[PBE] Co3Fe in P4/mmm (remark: not the ground state): mass density = 8.873 g/cm³, nearest-neighbor distance averaged over all atoms = 2.476 Å, lattice parameter a = 3.515 Å, unit-cell parameter c = 7.049 Å, mean distance d_avg of the 12 nearest atoms from the Co site = 2.488 Å
[PBEsol] ordered Mg₀.₇₅Zn₀.₂₅O in #12, ordered C2/m structure with 46% unlike-atom pairs: mass density = 4.449 g/cm³, nearest-neighbor distance averaged over all atoms = 2.104 Å, lattice parameter a = 10.35 Å, length of lattice vector b = 5.975 Å, unit-cell parameter c = 5.178 Å, β angle of the conventional unit cell = 109.4 deg
[PBEsol] NaLuAl4 in Pm: mass density = 4.223 g/cm³, nearest-neighbor distance averaged over all atoms = 2.849 Å, lattice parameter a = 4.840 Å, length of lattice vector b = 3.326 Å, unit-cell parameter c = 7.846 Å, β angle of the conventional unit cell = 107.8 deg
[PBEsol] HfOS in #198, biaxial ε∥ = +1.5%, (001) plane: mass density = 8.307 g/cm³, nearest-neighbor distance averaged over all atoms = 2.227 Å, shortest Hf–neighbor distance in the first coordination shell = 2.061 Å, d_max from Hf to its first coordination shell = 2.075 Å, strain component in the direction normal to (001) = -1.447 %
[PBEsol] YP in Fm-3m: mass density = 4.533 g/cm³, nearest-neighbor distance averaged over all atoms = 2.800 Å, lattice parameter a = 5.601 Å, mean distance d_avg of the 6 nearest atoms from the P site = 2.800 Å [expt.: density = 4.32 g/cm³ (X-ray), a = 5.661 Å (NaCl type)]
[PBE] InGaNSb in R3m: mass density = 5.913 g/cm³, nearest-neighbor distance averaged over all atoms = 2.212 Å, lattice parameter a = 3.946 Å, unit-cell parameter c = 20.01 Å, mean distance d_avg of the 4 nearest atoms from the N site = 2.248 Å
[PBEsol] Ge₄P₂BrI in #8: mass density = 5.153 g/cm³, nearest-neighbor distance averaged over all atoms = 2.631 Å, lattice parameter a = 13.15 Å, length of lattice vector b = 3.883 Å, unit-cell parameter c = 7.251 Å, β angle of the conventional unit cell = 103.1 deg
[PBEsol] rocksalt PbSe: mass density = 8.399 g/cm³, nearest-neighbor distance averaged over all atoms = 3.047 Å, lattice parameter a = 6.094 Å, mean distance d_avg of the 6 nearest atoms from the Pb site = 3.047 Å [expt.: density = 8.269 g/cm³ (clausthalite, X-ray), a = 6.124 Å (halite, 298 K)]
[PBE] cubic ZrZnF₆: mass density = 3.319 g/cm³, nearest-neighbor distance averaged over all atoms = 2.027 Å, lattice parameter a = 8.151 Å, mean distance d_avg of the 6 nearest atoms from the Zn site = 2.052 Å
[PBEsol] HfCsF₃ in #221: mass density = 7.266 g/cm³, nearest-neighbor distance averaged over all atoms = 2.373 Å, lattice parameter a = 4.383 Å, mean distance d_avg of the 6 nearest atoms from the Hf site = 2.191 Å
[PBEsol] Fe₂PS₅ in #74: mass density = 3.709 g/cm³, nearest-neighbor distance averaged over all atoms = 2.153 Å, lattice parameter a = 6.195 Å, length of lattice vector b = 6.593 Å, unit-cell parameter c = 13.28 Å, d_avg (S site to first-shell neighbours) = 2.202 Å
[r2SCAN+D3(BJ)] NbSnS₄ in #156: mass density = 4.420 g/cm³, nearest-neighbor distance averaged over all atoms = 2.517 Å, lattice parameter a = 3.521 Å, unit-cell parameter c = 11.89 Å, mean distance d_avg of the 6 nearest atoms from the Nb site = 2.502 Å
[PBEsol] SnGe₃Si₂P₈ in #6: mass density = 3.532 g/cm³, nearest-neighbor distance averaged over all atoms = 2.296 Å, lattice parameter a = 9.688 Å, length of lattice vector b = 3.626 Å, unit-cell parameter c = 9.808 Å, β angle of the conventional unit cell = 119.1 deg
[PBEsol] CdBaF₂Cl₂ in #166: mass density = 4.164 g/cm³, lattice parameter a = 4.968 Å
[PBEsol] SnPb₆Te₇ in #148: mass density = 8.080 g/cm³, nearest-neighbor distance averaged over all atoms = 3.187 Å, lattice parameter a = 12.02 Å, unit-cell parameter c = 11.12 Å, mean distance d_avg of the 6 nearest atoms from the Te site = 3.211 Å
[PBEsol] ordered Ga₀.₅Al₀.₅N in #156, at 12 GPa: mass density = 5.008 g/cm³, nearest-neighbor distance averaged over all atoms = 1.874 Å, smallest separation between any gallium atom and another atom = 1.899 Å
[PBE] Pt₂O in #164: mass density = 16.47 g/cm³, nearest-neighbor distance averaged over all atoms = 2.343 Å, lattice parameter a = 3.475 Å, unit-cell parameter c = 3.915 Å, mean distance d_avg of the 3 nearest atoms from the Pt site = 2.343 Å
[r²SCAN] In₂Sn₂Au in #21: mass density = 8.803 g/cm³, nearest-neighbor distance averaged over all atoms = 2.870 Å, lattice parameter a = 6.582 Å, length of lattice vector b = 11.84 Å, unit-cell parameter c = 6.427 Å, mean distance d_avg of the 4 nearest atoms from the In site = 2.959 Å
[r²SCAN] Ca3ZnSe4 in Pm-3m: mass density = 4.220 g/cm³, nearest-neighbor distance averaged over all atoms = 2.911 Å, lattice parameter a = 5.822 Å, mean distance d_avg of the 6 nearest atoms from the Se site = 2.911 Å
[PBEsol] AlLa₅O₉ in #156: mass density = 6.441 g/cm³, nearest-neighbor distance averaged over all atoms = 2.297 Å, lattice parameter a = 3.830 Å, unit-cell parameter c = 17.56 Å, mean distance d_avg of the 4 nearest atoms from the Al site = 2.115 Å
[PBEsol] NbSi2 in P6/mmm: mass density = 5.708 g/cm³, nearest-neighbor distance averaged over all atoms = 2.556 Å, lattice parameter a = 4.360 Å, unit-cell parameter c = 2.635 Å, smallest separation between any niobium atom and another atom = 2.635 Å [expt.: NbSi2 (P6222): density = 5.45 g/cm³ (pycnometric, pycnometry)]
[PBE] ScLiF₄ in #166: mass density = 3.080 g/cm³, nearest-neighbor distance averaged over all atoms = 2.124 Å, lattice parameter a = 3.723 Å, unit-cell parameter c = 17.23 Å, mean distance d_avg of the 8 nearest atoms from the Li site = 2.328 Å
[PBEsol] α-Cr: mass density = 7.734 g/cm³, nearest-neighbor distance averaged over all atoms = 2.439 Å, lattice parameter a = 2.816 Å, mean distance d_avg of the 8 nearest atoms from the Cr site = 2.439 Å [expt.: density = 7.19 g/cm³ (at STP), a = 2.87 Å (bcc, 298 K)]
[PBEsol] ScYO3 in P3m1: mass density = 4.989 g/cm³, nearest-neighbor distance averaged over all atoms = 2.153 Å, lattice parameter a = 3.513 Å, unit-cell parameter c = 5.662 Å, mean distance d_avg of the 7 nearest atoms from the Sc site = 2.265 Å [expt.: ScYO3 (perovskite, Pnma): density = 4.931 g/cm³ (from unit-cell volume)]
[PBE+D3(BJ)] ordered GaTe₀.₅Se₀.₅ in #187, ordered P6̄m2 structure with 35% unlike-atom pairs: mass density = 5.265 g/cm³, nearest-neighbor distance averaged over all atoms = 2.517 Å, lattice parameter a = 3.934 Å, unit-cell parameter c = 32.57 Å
[rev-vdW-DF2] FeI₂ in #164: mass density = 5.639 g/cm³, nearest-neighbor distance averaged over all atoms = 2.803 Å, lattice parameter a = 3.961 Å, unit-cell parameter c = 6.710 Å, mean distance d_avg of the 3 nearest atoms from the I site = 2.803 Å [expt.: density = 5.31 g/cm³ (given as specific gravity), a = 4.04, c = 6.75 Å (CdI2 type)]
[PBEsol] Ni₆PtCo in #123: mass density = 11.40 g/cm³, nearest-neighbor distance averaged over all atoms = 2.454 Å, lattice parameter a = 3.544 Å, unit-cell parameter c = 7.031 Å, mean distance d_avg of the 12 nearest atoms from the Co site = 2.460 Å
[PBEsol] ZnPbTe₂ in #160: mass density = 6.190 g/cm³, nearest-neighbor distance averaged over all atoms = 2.740 Å, lattice parameter a = 4.337 Å, unit-cell parameter c = 26.08 Å, mean distance d_avg of the 4 nearest atoms from the Pb site = 3.142 Å
[PBE] Hg₂Pr in #191 (remark: not the ground state): mass density = 11.43 g/cm³, nearest-neighbor distance averaged over all atoms = 3.089 Å, lattice parameter a = 5.063 Å, unit-cell parameter c = 3.548 Å, mean distance d_avg of the 14 nearest atoms from the Pr site = 3.438 Å
[PBE] CaB₆ in #221: mass density = 2.442 g/cm³, nearest-neighbor distance averaged over all atoms = 1.870 Å, lattice parameter a = 4.148 Å, mean distance d_avg of the 24 nearest atoms from the Ca site = 3.050 Å [expt.: density = 2.49 g/cm³ (298 K), a = 4.144 Å (CaB6 type)]
[PBEsol] Ga₂Ni₂N in #123: mass density = 7.393 g/cm³, nearest-neighbor distance averaged over all atoms = 2.090 Å, lattice parameter a = 4.101 Å, unit-cell parameter c = 3.617 Å, mean distance d_avg of the 2 nearest atoms from the Ga site = 2.050 Å
[r²SCAN] CsNbO3 in Amm2: mass density = 5.052 g/cm³, lattice parameter a = 3.691 Å, length of lattice vector b = 6.918 Å, unit-cell parameter c = 7.048 Å, mean distance d_avg of the 12 nearest atoms from the Cs site = 3.229 Å